Calculated properties

| crystal | symmetry | method | remark | heat of formation [eV per atom] |
|---|---|---|---|---|
| Sn4TeSe3 | #221 | GGA-PBEsol | - | -0.38 |
| hexagonal perovskite Nb4Ba5O15 | - | HSE06 hybrid DFT | doubtful: it includes the strain energy of another functional's geometry | -3.09 |
| Ge3As2P | #12 | DFT-LDA | doubtful: it includes the strain energy of another functional's geometry | 0.00 |
| GaFeRuHf | #216 | SevenNet-l3i5 (machine-learned potential) | - | -0.45 |
| Ag2Ni3Co5 | #156 | r2SCAN meta-GGA | doubtful: it includes the strain energy of another functional's geometry | 0.20 |
| BiSc3S6 | #11 | r2SCAN meta-GGA | - | -1.72 |
| CoPTe | #14 | r2SCAN meta-GGA | - | -0.29 |
| PdPt2Te6 | #162 | SevenNet-0 (machine-learned potential) | - | -0.41 |
| SnNiSb | #166 | DFT-LDA | doubtful: it includes the strain energy of another functional's geometry | 0.02 |
| Ga2Al2P3Sb | P3m1 | PET-OMat-S (machine-learned potential) | - | -0.38 |
| Ga2ZnSr | #63 | MACE-MPA-0 (machine-learned potential) | - | -0.35 |
| Bi2LiK2RbCs2 | #160 | MACE-MPA-0 (machine-learned potential) | - | -0.38 |
| Ni4CoFe5 | #83 | GGA-PBEsol | - | -0.03 |
| Cs2N3Br | #127 | MACE-MPA-0 (machine-learned potential) | - | -0.78 |
| AlSiO3 | P-31m | RPA@r²SCAN | - | -2.86 |
| CaBaF2 | #166 | r²SCAN+rVV10+SOC | - | -3.15 |